DFT results

tetragonal Pb₂HfTaO₆ in P4/mmm, -1% (001) biaxial strain
functional: PET-OMAD-S (machine-learned potential)
atomic volume: 13.3 Å³/atom